Simulation summary

PET-MAD-S 1.6+D3(BJ) (machine-learned potential) gives ordered K0.5Rb0.5CuC2 (P4/mmm) (1/1 SL) a C44 of 1.49 GPa and an isotropic Poisson ratio (VRH) of 0.292. PET-MAD-S 1.6 (machine-learned potential) predicts that AgRhW2 (P4/mmm) has a C44 of 113.9 GPa, an ω_max(Γ) of the simulation cell of 224.5 cm⁻¹ and an isotropic Poisson ratio (VRH) of 0.361. PET-OMat-S (machine-learned potential) predicts that TiCrMn (I4mm) has a C44 of 96.34 GPa, an ω_max(Γ) of the simulation cell of 335.9 cm⁻¹, an isotropic Poisson ratio (VRH) of 0.279, an aggregate compressional wave velocity VP of 6.721 km/s, a polycrystalline shear wave velocity of 3.720 km/s and a Debye temperature from elastic constants of 529.2 K. PET-OMat-S (machine-learned potential) gives BaSrNi6 (R-3m) (1 + 1 superlattice) a C44 of 11.93 GPa and an isotropic Poisson ratio (VRH) of 0.306.